Relaxed structures from a DFT study of F on S's site in free-standing monolayer MoS2 (2H) under 4% biaxial tension

They can include metastable forms and reference structures, such as a clean host or a free molecule. Learned potentials proposed many of the starting structures, and made any amorphous part.

A slab (FMo36S71, charge +2, net moment 1 μB), relaxed in r2SCAN+rVV10:
108
Lattice="19.7951 0 0 -9.8976 17.1431 0 0 0 19" pbc="T T F"
S 0.003 1.903 7.972
S 3.294 1.936 7.975
S 6.593 1.912 7.993
S 9.897 1.909 7.991
S 13.203 1.913 7.986
S 16.505 1.938 7.967
S -1.674 4.739 7.967
S 1.675 4.737 7.971
S 4.956 4.764 7.995
S 8.248 4.764 7.995
S 11.545 4.765 7.993
S 14.839 4.766 7.992
S -3.306 7.609 7.988
S -0.001 7.601 7.978
S 3.304 7.608 7.988
S 6.601 7.617 7.994
S 9.896 7.619 7.996
S 13.192 7.619 7.994
S -4.956 10.474 7.993
S -1.654 10.468 7.987
S 1.651 10.469 7.984
S 4.954 10.473 7.989
S 8.251 10.474 7.994
S 11.544 10.475 7.997
S -6.61 13.334 7.995
S -3.309 13.334 7.991
S -0.002 13.333 7.986
S 3.306 13.334 7.983
S 6.61 13.335 7.988
S 9.899 13.326 7.997
S -8.278 16.18 7.976
S -4.963 16.198 7.986
S -1.656 16.195 7.989
S 1.653 16.195 7.984
S 4.965 16.199 7.976
S 8.283 16.181 7.971
Mo 0.002 0.007 9.479
Mo 3.27 0.018 9.487
Mo 6.588 0.006 9.505
Mo 9.898 0.002 9.503
Mo 13.209 0.007 9.496
Mo 16.529 0.018 9.478
Mo -1.643 2.853 9.473
Mo 1.646 2.854 9.478
Mo 4.944 2.862 9.514
Mo 8.246 2.859 9.51
Mo 11.55 2.859 9.506
Mo 14.853 2.862 9.507
Mo 0 5.677 9.479
Mo 3.3 5.705 9.51
Mo 6.6 5.715 9.513
Mo 9.897 5.714 9.512
Mo 13.193 5.715 9.511
Mo 16.494 5.705 9.508
Mo -1.651 8.556 9.499
Mo 1.65 8.557 9.498
Mo 4.95 8.567 9.507
Mo 8.247 8.571 9.512
Mo 11.545 8.571 9.513
Mo 14.844 8.567 9.508
Mo -3.304 11.425 9.505
Mo -0.001 11.422 9.499
Mo 3.302 11.426 9.5
Mo 6.602 11.429 9.506
Mo 9.896 11.426 9.515
Mo 13.192 11.429 9.512
Mo -4.961 14.291 9.507
Mo -1.654 14.287 9.502
Mo 1.654 14.287 9.498
Mo 4.961 14.292 9.497
Mo 8.256 14.29 9.511
Mo 11.539 14.288 9.516
F 0.006 1.906 10.698
S 3.265 1.914 11.009
S 6.594 1.905 11.026
S 9.9 1.904 11.022
S 13.204 1.904 11.019
S 16.533 1.912 11.001
S -1.638 4.725 11.001
S 1.636 4.726 11.005
S 4.95 4.764 11.032
S 8.249 4.761 11.029
S 11.546 4.76 11.027
S 14.844 4.762 11.027
S -3.297 7.611 11.021
S 0 7.586 11.005
S 3.295 7.614 11.021
S 6.597 7.62 11.028
S 9.896 7.618 11.029
S 13.196 7.619 11.028
S -4.949 10.474 11.025
S -1.649 10.466 11.015
S 1.649 10.467 11.012
S 4.947 10.477 11.02
S 8.244 10.476 11.029
S 11.546 10.475 11.031
S -6.603 13.338 11.028
S -3.305 13.336 11.019
S 0.001 13.332 11.013
S 3.306 13.338 11.012
S 6.6 13.339 11.02
S 9.895 13.331 11.033
S -8.272 16.22 11.009
S -4.975 16.206 11.013
S -1.655 16.193 11.018
S 1.659 16.193 11.012
S 4.977 16.207 11.003
S 8.272 16.221 11.005

A slab (FMo36S71, charge +1), relaxed in r2SCAN+rVV10:
108
Lattice="19.7951 0 0 -9.8976 17.1431 0 0 0 19" pbc="T T F"
S 0 1.905 7.967
S 3.294 1.938 7.967
S 6.595 1.913 7.986
S 9.898 1.91 7.988
S 13.201 1.913 7.986
S 16.502 1.938 7.966
S -1.675 4.74 7.967
S 1.676 4.74 7.967
S 4.958 4.767 7.992
S 8.25 4.765 7.993
S 11.546 4.765 7.993
S 14.838 4.766 7.992
S -3.305 7.611 7.986
S 0 7.603 7.976
S 3.305 7.611 7.986
S 6.603 7.618 7.993
S 9.898 7.619 7.995
S 13.193 7.618 7.993
S -4.953 10.473 7.988
S -1.652 10.47 7.982
S 1.653 10.47 7.982
S 4.954 10.473 7.988
S 8.251 10.472 7.993
S 11.545 10.472 7.993
S -6.608 13.332 7.986
S -3.305 13.334 7.982
S 0 13.333 7.982
S 3.306 13.334 7.982
S 6.609 13.332 7.986
S 9.898 13.323 7.991
S -8.279 16.179 7.967
S -4.961 16.198 7.976
S -1.653 16.195 7.982
S 1.654 16.196 7.982
S 4.963 16.198 7.976
S 8.281 16.178 7.967
Mo 0.001 0.006 9.473
Mo 3.269 0.017 9.478
Mo 6.589 0.006 9.498
Mo 9.898 0.003 9.501
Mo 13.207 0.006 9.498
Mo 16.527 0.017 9.478
Mo -1.644 2.854 9.473
Mo 1.645 2.854 9.473
Mo 4.944 2.862 9.509
Mo 8.246 2.86 9.508
Mo 11.55 2.86 9.508
Mo 14.852 2.862 9.509
Mo 0 5.678 9.478
Mo 3.301 5.707 9.509
Mo 6.602 5.716 9.514
Mo 9.898 5.715 9.514
Mo 13.194 5.716 9.514
Mo 16.495 5.707 9.509
Mo -1.65 8.559 9.498
Mo 1.651 8.559 9.498
Mo 4.951 8.568 9.508
Mo 8.249 8.571 9.514
Mo 11.547 8.571 9.514
Mo 14.845 8.568 9.508
Mo -3.301 11.427 9.501
Mo 0 11.424 9.498
Mo 3.302 11.427 9.501
Mo 6.602 11.429 9.508
Mo 9.898 11.425 9.514
Mo 13.194 11.429 9.508
Mo -4.959 14.291 9.498
Mo -1.653 14.288 9.498
Mo 1.654 14.288 9.498
Mo 4.96 14.291 9.498
Mo 8.256 14.288 9.509
Mo 11.541 14.288 9.509
F -0.001 1.905 10.697
S 3.263 1.911 11.002
S 6.593 1.903 11.023
S 9.898 1.903 11.024
S 13.203 1.903 11.023
S 16.533 1.911 11.003
S -1.637 4.727 11.002
S 1.637 4.727 11.003
S 4.95 4.762 11.031
S 8.249 4.76 11.032
S 11.547 4.76 11.032
S 14.845 4.762 11.03
S -3.295 7.614 11.023
S 0 7.588 11.006
S 3.296 7.615 11.023
S 6.598 7.62 11.032
S 9.898 7.619 11.034
S 13.198 7.62 11.032
S -4.947 10.477 11.024
S -1.648 10.469 11.016
S 1.649 10.469 11.016
S 4.948 10.477 11.024
S 8.247 10.476 11.032
S 11.549 10.476 11.032
S -6.6 13.338 11.023
S -3.304 13.338 11.016
S 0 13.333 11.014
S 3.305 13.338 11.016
S 6.601 13.338 11.023
S 9.898 13.331 11.031
S -8.271 16.219 11.002
S -4.975 16.205 11.006
S -1.656 16.193 11.016
S 1.657 16.193 11.016
S 4.976 16.206 11.006
S 8.273 16.219 11.003

A slab (FMo36S71, net moment 1 μB), relaxed in r2SCAN+rVV10:
108
Lattice="19.7951 0 0 -9.8976 17.1431 0 0 0 19" pbc="T T F"
S 16.426 1.88 7.934
S -1.663 4.836 7.934
S -0.022 1.917 8.05
S 3.296 1.926 8.007
S 6.598 1.908 8.008
S 9.89 1.903 8.005
S 13.171 1.897 7.99
S 1.674 4.721 8.028
S 4.949 4.765 8.029
S 8.242 4.766 8.017
S 11.534 4.765 8.003
S 14.828 4.772 7.985
S -3.305 7.645 7.99
S 0.013 7.616 8.012
S 3.303 7.604 8.034
S 6.596 7.619 8.03
S 9.89 7.623 8.019
S 13.188 7.629 8.003
S -4.951 10.484 8.005
S -1.643 10.478 8.008
S 1.658 10.471 8.022
S 4.954 10.473 8.033
S 8.247 10.478 8.03
S 11.541 10.48 8.018
S -6.601 13.332 8.008
S -3.296 13.333 8.004
S 0.007 13.329 8.012
S 3.307 13.328 8.022
S 6.612 13.337 8.034
S 9.895 13.331 8.03
S -8.268 16.182 8.008
S -4.947 16.19 7.998
S -1.647 16.188 8.004
S 1.651 16.184 8.008
S 4.958 16.18 8.013
S 8.295 16.19 8.028
Mo 18.033 2.923 9.371
Mo 0.036 0.001 9.544
Mo 3.297 0.001 9.511
Mo 6.6 -0.001 9.52
Mo 13.197 0.001 9.521
Mo 16.512 0.004 9.519
Mo 1.667 2.824 9.544
Mo 4.956 2.852 9.537
Mo 8.247 2.855 9.529
Mo 11.54 2.856 9.519
Mo 14.824 2.853 9.493
Mo -3.307 5.736 9.493
Mo 0.004 5.699 9.519
Mo 6.599 5.712 9.545
Mo 9.895 5.714 9.532
Mo 13.189 5.719 9.513
Mo -4.952 8.578 9.519
Mo -1.65 8.571 9.521
Mo 1.651 8.566 9.54
Mo 8.247 8.572 9.546
Mo 11.546 8.574 9.532
Mo -6.597 11.43 9.529
Mo -3.298 11.43 9.523
Mo 0.002 11.426 9.532
Mo 3.302 11.427 9.545
Mo 9.899 11.429 9.545
Mo -8.24 14.281 9.537
Mo -4.948 14.285 9.52
Mo -1.648 14.285 9.524
Mo 1.653 14.284 9.532
Mo 4.954 14.287 9.54
Mo 0 17.141 9.523
Mo 3.297 5.697 9.555
Mo 4.949 8.566 9.551
Mo 6.603 11.431 9.55
Mo 8.261 14.296 9.555
F 0.33 1.715 10.828
S 3.312 1.891 11.045
S 6.606 1.896 11.047
S 9.898 1.901 11.042
S 13.196 1.908 11.032
S 16.52 1.932 10.989
S -1.661 4.728 10.989
S 11.551 4.76 11.039
S 14.847 4.761 11.012
S -3.303 7.618 11.032
S -0.006 7.603 11.041
S 13.2 7.617 11.039
S -4.945 10.477 11.042
S -1.651 10.472 11.043
S -6.587 13.331 11.047
S -3.298 13.335 11.04
S -0.001 13.334 11.046
S -8.23 16.186 11.045
S -4.952 16.193 11.033
S -1.65 16.189 11.04
S 1.652 16.194 11.043
S 4.96 16.204 11.041
S 1.625 4.721 11.052
S 4.955 4.752 11.065
S 8.253 4.756 11.054
S 3.294 7.61 11.065
S 6.601 7.616 11.066
S 9.902 7.616 11.054
S 1.646 10.474 11.057
S 4.949 10.476 11.066
S 8.252 10.475 11.066
S 11.555 10.475 11.054
S 3.3 13.337 11.057
S 6.603 13.342 11.065
S 9.909 13.333 11.065
S 8.271 16.232 11.053

A slab (FMo36S71, net moment 1 μB), relaxed in r2SCAN+rVV10:
108
Lattice="19.7951 0 0 -9.8976 17.1431 0 0 0 19" pbc="T T F"
S 16.423 1.88 7.935
S -1.665 4.836 7.936
S -0.025 1.92 8.05
S 3.293 1.927 8.007
S 6.596 1.909 8.009
S 9.888 1.904 8.006
S 13.169 1.898 7.991
S 1.671 4.723 8.028
S 4.947 4.766 8.028
S 8.24 4.766 8.017
S 11.533 4.766 8.004
S 14.826 4.774 7.987
S -3.308 7.646 7.992
S 0.01 7.618 8.013
S 3.3 7.606 8.032
S 6.595 7.62 8.029
S 9.889 7.624 8.019
S 13.186 7.63 8.005
S -4.953 10.485 8.007
S -1.646 10.48 8.009
S 1.655 10.473 8.021
S 4.952 10.474 8.031
S 8.245 10.479 8.029
S 11.539 10.481 8.018
S -6.603 13.333 8.009
S -3.299 13.334 8.005
S 0.003 13.331 8.012
S 3.305 13.329 8.021
S 6.61 13.339 8.033
S 9.893 13.333 8.029
S -8.271 16.184 8.008
S -4.95 16.191 7.999
S -1.65 16.19 8.005
S 1.648 16.186 8.008
S 4.955 16.182 8.012
S 8.292 16.191 8.028
Mo 18.031 2.923 9.372
Mo 0.033 0.003 9.544
Mo 3.293 0.003 9.511
Mo 6.597 0.001 9.521
Mo 9.895 -0.001 9.524
Mo 13.194 0.002 9.521
Mo 16.509 0.005 9.52
Mo 1.663 2.827 9.544
Mo 4.954 2.854 9.537
Mo 8.245 2.857 9.529
Mo 11.537 2.857 9.52
Mo 14.821 2.854 9.494
Mo -3.309 5.737 9.494
Mo 0.002 5.7 9.52
Mo 6.597 5.714 9.544
Mo 9.893 5.715 9.532
Mo 13.187 5.72 9.514
Mo -4.954 8.58 9.521
Mo -1.653 8.573 9.522
Mo 1.649 8.568 9.539
Mo 4.947 8.567 9.549
Mo 8.246 8.573 9.544
Mo 11.544 8.575 9.532
Mo -6.6 11.432 9.53
Mo -3.3 11.431 9.525
Mo 0 11.428 9.532
Mo 3.299 11.428 9.543
Mo 6.601 11.432 9.549
Mo 9.897 11.43 9.545
Mo -8.243 14.283 9.538
Mo -4.95 14.287 9.522
Mo -1.651 14.286 9.525
Mo 1.65 14.286 9.532
Mo 4.951 14.288 9.539
Mo 3.295 5.699 9.554
Mo 8.259 14.297 9.555
F 0.324 1.719 10.829
S 3.308 1.894 11.045
S 6.603 1.897 11.048
S 9.896 1.903 11.043
S 13.193 1.909 11.033
S 16.518 1.932 10.99
S -1.661 4.728 10.99
S 11.548 4.761 11.04
S 14.845 4.762 11.013
S -3.305 7.62 11.034
S -0.008 7.605 11.042
S 13.198 7.618 11.041
S -4.948 10.479 11.044
S -1.653 10.474 11.044
S -6.59 13.333 11.048
S -3.301 13.336 11.041
S -0.003 13.335 11.047
S -8.234 16.189 11.045
S -4.956 16.195 11.034
S -1.653 16.19 11.041
S 1.65 16.195 11.044
S 4.956 16.204 11.041
S 1.623 4.723 11.053
S 4.952 4.753 11.064
S 8.25 4.758 11.054
S 3.292 7.612 11.064
S 6.599 7.617 11.065
S 9.9 7.618 11.054
S 1.645 10.475 11.056
S 4.947 10.477 11.064
S 8.249 10.477 11.065
S 11.552 10.476 11.055
S 3.298 13.338 11.056
S 6.601 13.343 11.064
S 9.906 13.335 11.065
S 8.268 16.234 11.052

A slab (FMo36S71, charge +1), relaxed in HSE06:
108
Lattice="19.6581 0 0 -9.829 17.0244 0 0 0 19" pbc="T T F"
S 0 1.891 7.982
S 3.269 1.925 7.979
S 6.55 1.9 7.993
S 9.83 1.897 7.995
S 13.109 1.9 7.994
S 16.389 1.926 7.979
S -1.664 4.706 7.979
S 1.664 4.704 7.979
S 4.922 4.733 7.998
S 8.193 4.732 7.998
S 11.466 4.732 7.998
S 14.736 4.733 7.999
S 0 7.55 7.986
S -3.282 7.559 7.994
S 3.282 7.559 7.993
S 6.557 7.566 7.998
S 9.829 7.566 8
S 13.102 7.566 7.998
S -4.919 10.401 7.994
S -1.64 10.398 7.99
S 1.641 10.398 7.99
S 4.919 10.401 7.995
S 8.193 10.401 7.998
S 11.465 10.401 7.998
S -6.561 13.24 7.993
S -3.282 13.242 7.99
S 0 13.241 7.989
S 3.283 13.242 7.99
S 6.562 13.24 7.994
S 9.829 13.232 7.998
S -8.224 16.068 7.979
S -4.927 16.086 7.985
S -1.641 16.083 7.989
S 1.643 16.083 7.99
S 4.929 16.087 7.986
S 8.225 16.068 7.979
Mo 0.001 0.003 9.48
Mo 3.247 0.017 9.482
Mo 6.544 0.006 9.497
Mo 9.83 0.003 9.5
Mo 13.115 0.007 9.498
Mo 16.413 0.018 9.483
Mo -1.636 2.836 9.48
Mo 1.636 2.835 9.48
Mo 4.911 2.842 9.508
Mo 8.19 2.84 9.506
Mo 11.469 2.84 9.506
Mo 14.748 2.842 9.509
Mo 0 5.639 9.482
Mo 3.279 5.668 9.508
Mo 6.556 5.676 9.51
Mo 9.829 5.675 9.51
Mo 13.102 5.677 9.511
Mo 16.38 5.669 9.508
Mo -1.639 8.501 9.498
Mo 1.64 8.5 9.498
Mo 4.916 8.509 9.506
Mo 8.191 8.512 9.51
Mo 11.467 8.512 9.51
Mo 14.742 8.509 9.506
Mo -3.278 11.348 9.5
Mo 0 11.345 9.497
Mo 3.279 11.348 9.5
Mo 6.556 11.35 9.506
Mo 9.829 11.346 9.511
Mo 13.102 11.35 9.506
Mo -4.925 14.192 9.498
Mo -1.642 14.189 9.497
Mo 1.643 14.189 9.498
Mo 4.925 14.192 9.498
Mo 8.197 14.188 9.508
Mo 11.461 14.188 9.508
F 0.002 1.89 10.697
S 3.249 1.898 10.998
S 6.55 1.891 11.014
S 9.829 1.891 11.014
S 13.109 1.891 11.015
S 16.411 1.898 10.998
S -1.629 4.701 10.998
S 1.63 4.7 10.998
S 4.918 4.73 11.021
S 8.192 4.728 11.021
S 11.466 4.728 11.021
S 14.74 4.731 11.021
S 0 7.538 10.998
S -3.274 7.564 11.014
S 3.274 7.563 11.014
S 6.553 7.568 11.02
S 9.829 7.566 11.021
S 13.105 7.568 11.021
S -4.913 10.404 11.014
S -1.637 10.397 11.007
S 1.637 10.397 11.007
S 4.914 10.404 11.014
S 8.19 10.403 11.021
S 11.469 10.403 11.02
S -6.554 13.244 11.014
S -3.281 13.245 11.007
S 0 13.241 11.005
S 3.282 13.245 11.007
S 6.554 13.244 11.014
S 9.829 13.237 11.021
S -8.21 16.1 10.998
S -4.938 16.092 10.998
S -1.644 16.081 11.007
S 1.645 16.081 11.007
S 4.939 16.093 10.999
S 8.212 16.1 10.998

A slab (FMo36S71, net moment 1 μB), relaxed in HSE06:
108
Lattice="19.6581 0 0 -9.829 17.0244 0 0 0 19" pbc="T T F"
S 16.308 1.861 7.942
S -1.649 4.809 7.942
S 3.272 1.915 8.019
S 6.553 1.894 8.017
S 9.821 1.889 8.013
S 13.078 1.882 7.998
S 1.664 4.689 8.04
S 4.915 4.732 8.037
S 8.184 4.732 8.025
S 11.454 4.731 8.01
S 14.725 4.74 7.992
S -3.282 7.596 7.997
S 0.014 7.563 8.024
S 3.28 7.554 8.042
S 6.55 7.567 8.037
S 9.821 7.571 8.025
S 13.096 7.577 8.01
S -4.917 10.413 8.013
S -1.632 10.406 8.017
S 1.647 10.4 8.031
S 4.919 10.401 8.041
S 8.189 10.405 8.037
S 11.461 10.408 8.024
S -6.555 13.24 8.017
S -3.273 13.241 8.012
S 0.006 13.237 8.021
S 3.284 13.236 8.031
S 6.565 13.244 8.042
S 9.826 13.239 8.037
S -8.214 16.07 8.019
S -4.913 16.078 8.007
S -1.636 16.076 8.013
S 1.64 16.072 8.017
S 4.924 16.068 8.024
S 8.239 16.076 8.04
S -0.021 1.904 8.059
Mo 17.903 2.906 9.372
Mo 3.274 0.001 9.514
Mo 6.554 -0.001 9.521
Mo 13.105 0.001 9.522
Mo 16.399 0.001 9.524
Mo 1.659 2.807 9.549
Mo 4.923 2.834 9.538
Mo 8.19 2.836 9.529
Mo 11.459 2.836 9.518
Mo 14.718 2.832 9.491
Mo -3.285 5.7 9.491
Mo 0.007 5.66 9.524
Mo 6.554 5.674 9.545
Mo 9.826 5.675 9.53
Mo 13.097 5.68 9.511
Mo -4.918 8.52 9.518
Mo -1.64 8.513 9.522
Mo 1.641 8.509 9.541
Mo 8.19 8.512 9.544
Mo 11.465 8.515 9.53
Mo 0.002 11.347 9.533
Mo 3.279 11.348 9.545
Mo 9.83 11.349 9.544
Mo -6.552 11.351 9.528
Mo -3.275 11.351 9.524
Mo -8.184 14.181 9.538
Mo -4.913 14.186 9.521
Mo -1.637 14.186 9.524
Mo 1.641 14.186 9.533
Mo 4.919 14.186 9.541
Mo -9.793 17.022 9.549
Mo 0 17.022 9.524
Mo 3.276 5.66 9.556
Mo 4.915 8.507 9.55
Mo 6.557 11.351 9.55
Mo 8.203 14.194 9.556
F 0.335 1.699 10.829
S 3.295 1.878 11.04
S 6.561 1.883 11.039
S 9.829 1.889 11.034
S 13.102 1.896 11.024
S 16.399 1.921 10.982
S -1.656 4.702 10.983
S 1.618 4.694 11.048
S 8.196 4.724 11.045
S 11.47 4.728 11.03
S 14.744 4.729 11.001
S -3.282 7.567 11.024
S -0.006 7.553 11.035
S 9.834 7.564 11.044
S 13.108 7.564 11.029
S -4.912 10.405 11.034
S -1.64 10.4 11.036
S 11.474 10.401 11.044
S -6.541 13.238 11.039
S -3.275 13.242 11.033
S -0.001 13.242 11.039
S -8.17 16.07 11.04
S -4.917 16.08 11.026
S -1.639 16.077 11.033
S 1.64 16.082 11.036
S 4.924 16.09 11.035
S 8.211 16.113 11.048
S 4.922 4.72 11.057
S 3.272 7.56 11.058
S 6.556 7.564 11.057
S 1.635 10.402 11.05
S 4.915 10.403 11.058
S 8.195 10.402 11.057
S 3.276 13.245 11.05
S 6.556 13.247 11.058
S 9.84 13.238 11.057

A slab (FMo36S71, charge -1, net moment 2 μB), relaxed in r2SCAN+rVV10:
108
Lattice="19.7951 0 0 -9.8976 17.1431 0 0 0 19" pbc="T T F"
S 3.374 1.878 7.936
S 1.665 4.839 7.935
S 6.627 1.895 7.993
S 9.906 1.903 8.009
S 13.195 1.908 8.013
S 16.493 1.921 8.011
S -1.673 4.727 8.03
S 4.968 4.772 7.989
S 8.26 4.765 8.007
S 11.553 4.765 8.021
S 14.846 4.767 8.033
S -3.301 7.607 8.035
S -0.011 7.62 8.015
S 3.305 7.648 7.993
S 6.608 7.628 8.007
S 9.906 7.623 8.022
S 13.199 7.621 8.033
S -4.952 10.474 8.035
S -1.658 10.473 8.025
S 1.643 10.48 8.011
S 4.951 10.484 8.009
S 8.254 10.479 8.021
S 11.55 10.477 8.033
S -6.609 13.337 8.036
S -3.305 13.328 8.025
S -0.006 13.33 8.014
S 3.294 13.332 8.008
S 6.6 13.33 8.013
S 9.902 13.33 8.032
S -8.29 16.187 8.03
S -4.953 16.18 8.016
S -1.65 16.183 8.011
S 1.646 16.186 8.008
S 4.943 16.187 8
S 8.262 16.179 8.011
S 0.03 1.921 8.057
Mo 1.78 2.932 9.376
Mo 3.29 0.006 9.52
Mo 6.602 -0.001 9.522
Mo 18.123 2.829 9.538
Mo 4.975 2.851 9.494
Mo 8.255 2.856 9.521
Mo 11.547 2.855 9.53
Mo 14.838 2.855 9.539
Mo 0.002 5.703 9.519
Mo 3.308 5.739 9.493
Mo 6.606 5.718 9.514
Mo 9.9 5.715 9.533
Mo 13.196 5.714 9.546
Mo -1.65 8.569 9.54
Mo 1.651 8.575 9.522
Mo 4.951 8.578 9.52
Mo 8.25 8.572 9.533
Mo 11.548 8.571 9.546
Mo -3.301 11.427 9.545
Mo -0.002 11.427 9.533
Mo 3.297 11.429 9.525
Mo 6.597 11.428 9.53
Mo 9.897 11.428 9.546
Mo -4.951 14.286 9.54
Mo -1.652 14.284 9.533
Mo 1.646 14.283 9.525
Mo 4.944 14.284 9.522
Mo 8.242 14.279 9.539
Mo 0 17.14 9.525
Mo 3.296 17.139 9.522
Mo 6.593 17.139 9.511
Mo 9.862 17.136 9.539
Mo 16.498 5.702 9.554
Mo -4.948 8.568 9.551
Mo -6.6 11.43 9.551
Mo 11.538 14.293 9.554
F -0.327 1.715 10.816
S 3.282 1.93 10.991
S 6.602 1.906 11.032
S 9.897 1.901 11.042
S 13.188 1.896 11.045
S 16.483 1.891 11.041
S -1.624 4.724 11.046
S 1.664 4.734 10.991
S 4.948 4.761 11.01
S 8.244 4.761 11.038
S 0.008 7.607 11.039
S 3.303 7.621 11.032
S 6.595 7.615 11.038
S 1.651 10.473 11.043
S 4.946 10.477 11.042
S 0.001 13.334 11.046
S 3.296 13.334 11.04
S 6.586 13.329 11.045
S -8.268 16.231 11.047
S -4.955 16.203 11.039
S -1.652 16.193 11.043
S 1.648 16.187 11.04
S 4.949 16.19 11.033
S 8.229 16.184 11.041
S 11.542 4.756 11.052
S 14.843 4.754 11.062
S -3.293 7.612 11.064
S 9.894 7.617 11.054
S 13.195 7.617 11.064
S -4.947 10.477 11.065
S -1.646 10.475 11.056
S 8.241 10.474 11.052
S 11.545 10.475 11.064
S -6.601 13.342 11.064
S -3.298 13.337 11.056
S 9.89 13.333 11.062

A slab (FMo36S71, charge -1), relaxed in r2SCAN+rVV10:
108
Lattice="19.7951 0 0 -9.8976 17.1431 0 0 0 19" pbc="T T F"
S 3.373 1.89 7.935
S 1.674 4.83 7.936
S 6.624 1.901 7.991
S 9.903 1.902 8.005
S 13.192 1.904 8.007
S 16.491 1.92 8.009
S -1.668 4.718 8.033
S 4.974 4.776 7.986
S 8.267 4.766 8.003
S 11.557 4.765 8.019
S 14.848 4.76 8.032
S -3.301 7.599 8.037
S -0.009 7.618 8.004
S 3.309 7.641 7.991
S 6.612 7.633 8.004
S 9.908 7.625 8.02
S 13.202 7.618 8.033
S -4.955 10.473 8.034
S -1.658 10.469 8.021
S 1.643 10.478 8.006
S 4.95 10.481 8.006
S 8.256 10.483 8.02
S 11.549 10.481 8.033
S -6.616 13.342 8.037
S -3.308 13.328 8.021
S -0.009 13.327 8.009
S 3.292 13.329 8.003
S 6.595 13.329 8.008
S 9.897 13.336 8.033
S -8.294 16.197 8.033
S -4.951 16.182 8.003
S -1.65 16.182 8.006
S 1.643 16.186 8.003
S 4.939 16.184 7.998
S 8.259 16.178 8.01
S 0.013 1.912 8.057
Mo 1.76 2.917 9.352
Mo 3.303 0.016 9.509
Mo 6.6 -0.001 9.515
Mo 14.829 2.849 9.537
Mo 18.111 2.816 9.549
Mo 4.971 2.854 9.492
Mo 8.257 2.859 9.518
Mo 11.547 2.853 9.527
Mo 0.014 5.706 9.51
Mo 3.307 5.734 9.492
Mo 6.612 5.722 9.508
Mo 9.905 5.716 9.531
Mo 13.2 5.71 9.546
Mo -4.946 8.564 9.55
Mo -1.644 8.563 9.535
Mo 1.65 8.571 9.516
Mo 4.955 8.578 9.519
Mo 8.253 8.577 9.532
Mo 11.551 8.573 9.546
Mo -3.301 11.427 9.543
Mo -0.003 11.425 9.528
Mo 3.295 11.427 9.521
Mo 6.595 11.429 9.528
Mo 9.896 11.433 9.547
Mo -4.952 14.294 9.535
Mo -1.653 14.283 9.527
Mo 1.643 14.281 9.521
Mo 4.941 14.28 9.519
Mo 8.232 14.274 9.538
Mo -0.002 17.139 9.521
Mo 3.291 17.138 9.519
Mo 6.591 17.139 9.51
Mo 9.844 17.136 9.549
Mo 16.499 5.689 9.558
Mo -6.603 11.434 9.55
Mo 11.527 14.301 9.558
F -0.373 1.692 10.847
S 3.266 1.942 10.974
S 6.603 1.908 11.028
S 9.895 1.899 11.039
S 13.182 1.89 11.046
S 16.468 1.885 11.046
S -1.61 4.721 11.049
S 1.666 4.71 10.974
S 4.949 4.762 11.006
S 8.247 4.762 11.036
S 0.011 7.601 11.034
S 3.304 7.619 11.029
S 6.599 7.617 11.036
S 1.649 10.47 11.038
S 4.943 10.475 11.039
S -0.002 13.331 11.042
S 3.293 13.331 11.036
S 6.579 13.328 11.047
S -8.262 16.247 11.047
S -4.957 16.208 11.034
S -1.654 16.192 11.038
S 1.645 16.186 11.036
S 4.943 16.187 11.031
S 8.217 16.177 11.047
S 14.841 4.746 11.064
S 11.544 4.755 11.051
S -3.288 7.607 11.061
S 9.896 7.618 11.052
S 13.198 7.615 11.064
S -4.949 10.476 11.062
S -1.646 10.471 11.051
S 8.241 10.476 11.052
S 11.545 10.479 11.064
S -6.603 13.35 11.061
S -3.301 13.338 11.051
S 9.882 13.337 11.065
